DFT results

[r2SCAN] Rh2V, (100)-oriented film, t ≈ 10 Å, outermost Rh atoms replaced with Pt: density of states within about 0.2 eV of the Fermi level = 0.933 states/eV per atom
[r2SCAN] rhombohedral PtFe3N (R-3m), C atom occupying a N lattice site (CN), 1 out of 7: density of states within about 0.4 eV of the Fermi level = 0.680 states/eV per atom, spin polarisation near the Fermi level = -71.99 %, net spin moment of the cell = 61.79 μB, largest spin moment on one atom = 2.820 μB
[r²SCAN+rVV10] monoclinic NbTi3Zr3N7 (Cm), H atom occupying a N lattice site (HN) (site 1 of 7), 1 out of 21: density of states within about 0.4 eV of the Fermi level = 0.384 states/eV per atom
[PET-MAD-S 1.6 (machine-learned potential)] orthorhombic Ga4Pt4La3 (Immm): volume = 21 Å³/atom
[HSE06] tetragonal VEuO4(0 0 1) surface (I4_1/a), slab thickness = 5.7 Å: largest spin moment on one atom = 5.943 μB
[GW (G0W0 from HSE06)] orthorhombic Ag2CaGeS4 (I222): median energy of the optical transitions = 6.754 eV
[rev-vdW-DF2] 4H-PbI2, free-standing 2D crystal, 4-layer-thick film: electron affinity = 4.1 eV
[MS-PBEl] trigonal Ga2Zn2MgBa (P-3m1) (remark: doubtful: it includes the strain energy of another functional's geometry): formation energy = -0.3 eV/atom
[r2SCAN] monoclinic Sn4AgAuCo2 (C2/m): density of states within about 0.4 eV of the Fermi level = 0.580 states/eV per atom, shear modulus (Hill average) = 42.68 GPa, Young's modulus (Hill average) = 112.7 GPa, Poisson's ratio (Hill average) = 0.320, longitudinal speed of sound in a polycrystal = 4.102 km/s, transverse speed of sound in a polycrystal = 2.109 km/s
[WC] hexagonal NbTiGe(10-10) surface (P-62m), slab thickness = 11.9 Å: density of states within about 0.2 eV of the Fermi level = 0.841 states/eV per atom
[HSE06] orthorhombic MoNbSi(0 0 1) surface (Pnma), slab thickness = 4.0 Å: calculated band gap = 0.0 eV
[AM05] monoclinic AlInMg3N4 (Cc): calculated widest gap near the Fermi level = 1.274 eV, calculated gap between filled and empty levels = 1.274 eV
[LDA] orthorhombic ordered GeSe0.25Te0.75 (Pmc2_1), Sb atom occupying a Ge lattice site (SbGe) (next to 1 Se), 6.25% Sb-doped: calculated gap between filled and empty levels = 0.000 eV
[r²SCAN+D3(BJ)] TaHf2S3Te3, Bi atom occupying a Te lattice site (BiTe) (site 2 of 3) in a sheet, 1 out of 9: density of states within about 0.4 eV of the Fermi level = 0.378 states/eV per atom
[mBEEF] Ti2FePt (P4/mmm), (110) surface, 8.1 Å film: work function = 4.4 eV
[r²SCAN+rVV10] orthorhombic Ni4CoFe(1 1 0) surface (Pmm2), slab thickness = 8.0 Å: calculated band gap = 0.0 eV
[r²SCAN+rVV10] tetragonal RhFeBaAs2 (I-4m2), neutral Fe vacancy (VFe), 25-atom simulation cell: density of states within about 0.4 eV of the Fermi level = 0.544 states/eV per atom
[HSE06] trigonal Al5Co(11-20) surface (P-3m1), slab thickness = 8.4 Å (remark: doubtful): density of states within about 0.2 eV of the Fermi level = 0.359 states/eV per atom
[r²SCAN+SOC] monoclinic Sc6AsS5 (C2/m): formation energy = -2.1 eV/atom
[r2SCAN] FeCo3Si4 (R3), Ge substituting for Si (next to 6 Co, 1 Fe and 6 Si), 1 in 16: lattice constant a = 6.250 Å, lattice constant c = 7.628 Å, mean distance from the doped site to its 13 nearest neighbours = 2.572 Å, change in volume per atom = 1.116 %
[WC] AuAg2In (I-4m2): density of states within about 0.2 eV of the Fermi level = 0.283 states/eV per atom, mean Fermi velocity = 13.12 10⁵ m/s
[BEEF-vdW] BaRh2Ge2 (I4/mmm): density of states within about 0.2 eV of the Fermi level = 0.272 states/eV per atom
[PBEsol] tetragonal GaCo3(1 0 0) surface (I4/mmm), slab thickness = 3.6 Å: net magnetic moment = 1.1 μB/atom
[r2SCAN] RuO3 (P6322), S substituting for O, 1 in 18: lattice constant a = 4.808 Å, lattice constant c = 4.372 Å, mean distance from the doped site to its 2 nearest neighbours = 1.960 Å, change in volume per atom = 4.459 %
[optB88-vdW] B19 RhMo(0 0 1) surface (Pmma), slab thickness = 4.8 Å: work function = 5.4 eV
[r2SCAN] orthorhombic InPd2Ti2Sb (Fdd2), neutral Ti on the Pd site (TiPd), 24-atom simulation cell: mean outward shift of the defect site's first shell of neighbours = 0.032 Å, largest shift of a host atom = 0.073 Å
[LDA] tetragonal BiBaS2F(1 0 0) surface (P4/nmm), slab thickness = 10.5 Å (remark: doubtful: it includes the strain energy of another functional's geometry): surface energy = 0.7 J/m2
[PBEsol] cubic CuRh2Ge (Fm-3m), neutral Ge vacancy (VGe), 32 atoms per supercell, pure elements as reference (remark: doubtful): formation energy = 3.7 eV
[OFR2] monoclinic ordered Hf0.375Zr0.375Ti0.25N (Cm): density of states within about 0.4 eV of the Fermi level = 0.370 states/eV per atom
[PBEsol] hexagonal VHf6As2(10-10) surface (P-62m), slab thickness = 19.1 Å: work function = 3.8 eV
[r²SCAN+D4+SOC] tetragonal CuSr2(1 0 0) surface (I4/mcm), slab thickness = 11.4 Å: calculated band gap = 0.0 eV
[r²SCAN+rVV10] stannite-type SnHgCu2Se4, Cr atom occupying a Cu lattice site (CrCu), 1 out of 8 (remark: doubtful: it includes the strain energy of another functional's geometry): substitution energy = 0.2 eV